At the DD-r2SCANH level, BaKP (space group No. 216) shows a calculated band gap E_g of 2.30 eV. According to r²SCAN, ZnCdGeS₄ (space group No. 82) has a calculated band gap E_g of 2.42 eV. According to HISS, Cd₂Mg₂KP₃ (space group No. 166) has a calculated band gap E_g of 1.69 eV. At the HISS level, SrCuGe3 (space group I4mm) (on the lattice of SrPtGe3) shows a calculated band gap E_g of 0.00 eV. According to vdW-DF-cx, AuCaSrBa₂ (space group No. 123) has a calculated band gap E_g of 0.00 eV. According to HISS, VRuNi (space group P-6m2) has a calculated band gap E_g of 0.00 eV. At the HSE06 level, Sn2CuIn (space group P4/mmm) shows a calculated band gap E_g of 0.00 eV. At the HSE06 level, MgYAuGa (space group F-43m) shows a calculated band gap E_g of 0.00 eV. According to MN12-SX, AuSr₂Sb (space group No. 38) has a calculated band gap E_g of 0.27 eV. According to DD-r2SCANH, SiF₄ (space group No. 217) (at 2 GPa) has a calculated band gap E_g of 15.21 eV. According to HSE06, HgCs₂ClBr₃ (space group No. 71) has a calculated band gap E_g of 2.19 eV. According to HSE06, GaInBP₃ (space group No. 156) (+1% biaxial strain in the (0001) plane, other dimensions held) has a calculated band gap E_g of 0.85 eV. According to optB86b-vdW, Pt₄MoV (space group No. 47) (on the lattice of NbMoPt4) has a calculated band gap E_g of 0.00 eV. At the N12 level, Bi₂Mg₂BaO₈ (space group No. 148) shows a calculated band gap E_g of 1.00 eV. According to AM05, Si₅C₃Ge₂ (space group No. 44) has a calculated band gap E_g of 0.00 eV. At the mBEEF level, Co₂Mo (space group No. 63) (at 10 GPa) shows a calculated band gap E_g of 0.00 eV. At the HSE06 level, Ni₂Mn (space group No. 227) (remark: not the ground state) shows a calculated band gap E_g of 0.00 eV. At the mTASK level, Cu₂Pt₂AsPS₄ (space group No. 8) (remark: doubtful: the gap is so narrow that the bands may be crossed or inverted) shows a calculated band gap E_g of 0.14 eV. At the HSE06 level, In₂CoPd (space group No. 225) shows a calculated band gap E_g of 0.00 eV. According to optB86b-vdW, ZrHfB₄ (space group No. 71) has a calculated band gap E_g of 0.00 eV. At the TPSS level, Pd₂YGe₂ (space group No. 139) shows a calculated band gap E_g of 0.00 eV. At the r2SCAN+rVV10 level, CoIrRuNb (space group No. 47) (+1.6% biaxial strain in the (001) plane, other dimensions held) shows a calculated band gap E_g of 0.00 eV. At the HSE06 level, TaPt2 (space group Immm) (at 3 GPa) shows a calculated band gap E_g of 0.00 eV. In the lab, GaP (zincblende, F-43m) shows a band gap of 2.25 eV (indirect). According to MS-PBEl, GaP (space group No. 205) has a calculated band gap E_g of 0.48 eV. According to optB86b-vdW, CuAsS (space group No. 164) has a calculated band gap E_g of 0.00 eV. According to LDA, Ge₅SSe₂Te₂ (space group No. 160) (+2% biaxial strain in the (0001) plane) has a calculated band gap E_g of 0.35 eV. According to TASK, AuLaO₂ (space group No. 166) has a calculated band gap E_g of 3.74 eV. In the lab, unstrained ZnO (zinc blende, F-43m) shows a band gap of 3.27 eV. According to LDA, ZnO (space group F-43m) (-1.6% biaxial strain in the (110) plane) has a calculated band gap E_g of 0.61 eV. At the LDA level, rhombohedral Ca₃SiO₅ (-1.2% biaxial strain in the (10-10) plane) shows a calculated band gap E_g of 3.31 eV. At the HSE12s level, SnSi7 (space group P-4m2) (-0.5% biaxial strain in the (001) plane) shows a calculated band gap E_g of 0.80 eV. At the RS-DDH level, AlIn₂P₂As (space group No. 156) (-0.5% biaxial strain in the (0001) plane) shows a calculated band gap E_g of 1.61 eV. At the TASK level, Na₃AsSe₄ (space group No. 217) shows a calculated band gap E_g of 1.57 eV.